r2SCAN run on amorphous In-Ga-Zn-O (In:Ga:Zn = 2:1:2), O atom (bonded to 1 In and 2 Zn; 3.45 Å from the defect) at interstitial H (charge +1; as a hydroxyl; nearest metals Zn at 2.5 Å, In at 2.6 Å, In at 2.7 Å, Zn at 2.9 Å and In at 3.1 Å) (remark: not checked against measurements; a learned potential made the glass; without the cell's charged background, about 0.2 eV higher per unit of positive charge; with the core hole its sign may differ) finished: initial-state contribution to the O 1s binding energy shift from the average over O atoms in the defect-free film = -0.60 eV, O 1s binding energy shift in the initial-state approximation, relative to the same atom without the defect = 0.16 eV